DFT results

Calculations on holes in Ba3SrSn2 (Ibam) with r2SCAN + spin-orbit coupling (remark: The undoped crystal's own electrons and holes change the coefficient by 10 μV/K or more up to 10¹⁸ per cm³ at 300 K, up to 10¹⁹ at 600 K and up to 10²⁰ at 900 K, and the second set's often at heavier doping and lower temperature too. Those values hang on the gap, and on giving electrons and holes the same relaxation time. r2SCAN usually makes a gap too narrow. HSE06 gives these bands a gap of 0.28 eV) yield a peak thermoelectric power factor per relaxation time at 300 K of 4.2 ×10¹⁰ W/(m K² s), a peak thermoelectric power factor per relaxation time at 600 K of 13 ×10¹⁰ W/(m K² s) and a peak thermoelectric power factor per relaxation time at 900 K of 21 ×10¹⁰ W/(m K² s).

Calculations on conduction electrons in Li12Na2KCsSi4O16 (I4/m, no. 87) with r2SCAN + spin-orbit coupling yield a peak thermoelectric power factor per relaxation time at 300 K of 3.1 ×10¹⁰ W/(m K² s), a peak thermoelectric power factor per relaxation time at 600 K of 8.4 ×10¹⁰ W/(m K² s) and a peak thermoelectric power factor per relaxation time at 900 K of 15 ×10¹⁰ W/(m K² s).

With r2SCAN + spin-orbit coupling, we obtain for holes in HoAgTe2 (P-421m) (remark: The undoped crystal's own electrons and holes change the coefficient by 10 μV/K or more up to 10¹⁸ per cm³ at 900 K, and the second set's often at heavier doping and lower temperature too. Those values hang on the gap, and on giving electrons and holes the same relaxation time. r2SCAN usually makes a gap too narrow. In the DFT code and without spin-orbit coupling, HSE06 gives these bands a gap of 1.42 eV) a peak τ-scaled power factor σS²/τ at 300 K under the constraint abs(S) ≥ 100 μV K⁻¹ of 5.7 ×10¹⁰ W/(m K² s) and a peak τ-scaled power factor σS²/τ at 600 K under the constraint abs(S) ≥ 100 μV K⁻¹ of 21 ×10¹⁰ W/(m K² s).

With r2SCAN + spin-orbit coupling, we obtain for p-type carriers in CdCu2SiSe3S (Cm, no. 8) (remark: The undoped crystal's own electrons and holes change the coefficient by 10 μV/K or more up to 10¹⁸ per cm³ at 900 K, and the second set's often at heavier doping and lower temperature too. Those values hang on the gap, and on giving electrons and holes the same relaxation time. r2SCAN usually makes a gap too narrow. HSE06 gives these bands a gap of 1.64 eV) a peak τ-scaled power factor σS²/τ at 300 K under the constraint abs(S) ≥ 100 μV K⁻¹ of 20 ×10¹⁰ W/(m K² s).

With r2SCAN + spin-orbit coupling, we obtain for holes in LiMg2Ga (Fm-3m) (remark: The undoped crystal's own electrons and holes change the coefficient by 10 μV/K or more up to 10²¹ per cm³ at 300 K, up to 10²¹ at 600 K and up to 10²¹ at 900 K, and the second set's often at heavier doping and lower temperature too. Those values, of which some even have their sign reversed, hang on the overlap, and on giving electrons and holes the same relaxation time. r2SCAN can close a real gap. HSE06 gives these bands no gap) a peak thermoelectric power factor per relaxation time at 300 K of 0.20 ×10¹⁰ W/(m K² s), a peak thermoelectric power factor per relaxation time at 600 K of 0.88 ×10¹⁰ W/(m K² s) and a peak thermoelectric power factor per relaxation time at 900 K of 2.2 ×10¹⁰ W/(m K² s).

Calculations on electrons in Sr3TeSe2 (P-3m1) with r2SCAN + spin-orbit coupling yield a peak thermoelectric power factor per relaxation time at 300 K of 10 ×10¹⁰ W/(m K² s), a peak thermoelectric power factor per relaxation time at 600 K of 29 ×10¹⁰ W/(m K² s) and a peak thermoelectric power factor per relaxation time at 900 K of 51 ×10¹⁰ W/(m K² s).

Calculations on electrons in In6S7 (P21/m) with HSE06 + spin-orbit coupling yield a peak τ-scaled power factor σS²/τ at 300 K under the constraint abs(S) ≥ 100 μV K⁻¹ of 6.2 ×10¹⁰ W/(m K² s).

Calculations on conduction electrons in MgS (R3m, no. 160) with HSE06 + spin-orbit coupling yield a peak thermoelectric power factor per relaxation time at 300 K of 2.1 ×10¹⁰ W/(m K² s), a peak thermoelectric power factor per relaxation time at 600 K of 5.8 ×10¹⁰ W/(m K² s) and a peak thermoelectric power factor per relaxation time at 900 K of 11 ×10¹⁰ W/(m K² s).

With HSE06 + spin-orbit coupling, we obtain for holes in ZnGa2GeN4 (I-42m) a peak thermoelectric power factor per relaxation time at 300 K of 21 ×10¹⁰ W/(m K² s), a peak thermoelectric power factor per relaxation time at 600 K of 60 ×10¹⁰ W/(m K² s) and a peak thermoelectric power factor per relaxation time at 900 K of 95 ×10¹⁰ W/(m K² s).

With HSE06 + spin-orbit coupling, we obtain for electrons in SrHCl (P4/nmm) a peak thermoelectric power factor per relaxation time at 300 K of 3.2 ×10¹⁰ W/(m K² s), a peak thermoelectric power factor per relaxation time at 600 K of 8.8 ×10¹⁰ W/(m K² s) and a peak thermoelectric power factor per relaxation time at 900 K of 17 ×10¹⁰ W/(m K² s).

With HSE06 + spin-orbit coupling, we obtain for p-type carriers in TcTa (Pm-3m, no. 221) a peak thermoelectric power factor per relaxation time at 300 K of 0.97 ×10¹⁰ W/(m K² s), a peak thermoelectric power factor per relaxation time at 600 K of 3.2 ×10¹⁰ W/(m K² s) and a peak thermoelectric power factor per relaxation time at 900 K of 5.9 ×10¹⁰ W/(m K² s).

With HSE06 + spin-orbit coupling, we obtain for p-type carriers in WRh2O6 (P42/mnm, no. 136) a peak thermoelectric power factor per relaxation time at 300 K of 22 ×10¹⁰ W/(m K² s), a peak thermoelectric power factor per relaxation time at 600 K of 35 ×10¹⁰ W/(m K² s) and a peak thermoelectric power factor per relaxation time at 900 K of 38 ×10¹⁰ W/(m K² s).

Calculations on holes in BaP4Te2 (Pnma) with HSE06 + spin-orbit coupling yield a peak thermoelectric power factor per relaxation time at 300 K of 11 ×10¹⁰ W/(m K² s), a peak thermoelectric power factor per relaxation time at 600 K of 16 ×10¹⁰ W/(m K² s) and a peak thermoelectric power factor per relaxation time at 900 K of 17 ×10¹⁰ W/(m K² s).

Calculations on conduction electrons in ordered Mg0.2Hg0.8Te (I-4m2, no. 119) with r2SCAN + spin-orbit coupling (remark: The undoped crystal's own electrons and holes change the coefficient by 10 μV/K or more up to 10¹⁸ per cm³ at 300 K, up to 10¹⁸ at 600 K and up to 10¹⁹ at 900 K, and the second set's often at heavier doping and lower temperature too. Those values hang on the gap, and on giving electrons and holes the same relaxation time. r2SCAN usually makes a gap too narrow. HSE06 gives these bands a gap of 0.22 eV) yield a peak thermoelectric power factor per relaxation time at 300 K of 0.52 ×10¹⁰ W/(m K² s), a peak thermoelectric power factor per relaxation time at 600 K of 1.9 ×10¹⁰ W/(m K² s) and a peak thermoelectric power factor per relaxation time at 900 K of 3.6 ×10¹⁰ W/(m K² s).

Calculations on conduction electrons in CdBa2B6O12 (R-3, no. 148) with HSE06 + spin-orbit coupling yield a peak thermoelectric power factor per relaxation time at 300 K of 3.1 ×10¹⁰ W/(m K² s), a peak thermoelectric power factor per relaxation time at 600 K of 8.5 ×10¹⁰ W/(m K² s) and a peak thermoelectric power factor per relaxation time at 900 K of 15 ×10¹⁰ W/(m K² s).

Calculations on conduction electrons in AlSr2O3F (P4/nmm, no. 129) with r2SCAN + spin-orbit coupling yield a peak thermoelectric power factor per relaxation time at 300 K of 3.2 ×10¹⁰ W/(m K² s), a peak thermoelectric power factor per relaxation time at 600 K of 11 ×10¹⁰ W/(m K² s) and a peak thermoelectric power factor per relaxation time at 900 K of 19 ×10¹⁰ W/(m K² s).